Computed values

Calculations on a Ga atom (bonded to 4 O; to 5 O without the defect; 2.49 Å from the defect) at an O vacancy holding two H (charge 0; as two H on metals; the missing O was bonded to 2 Ga and 1 Zn; nearest metals Ga at 1.9 Å, Zn at 2.1 Å, Ga at 2.5 Å, Ga at 3.1 Å and Zn at 3.4 Å) in InGaZnO$_4$ in the amorphous phase with r²SCAN (remark: not checked against measurements; a learned potential made the glass; with the core hole its sign may differ) yield a Ga 1s BE shift (initial state only) vs. mean Ga BE of the defect-free film of 0.53 eV and a defect-induced initial-state shift in the Ga 1s binding energy of the same atom of 0.38 eV.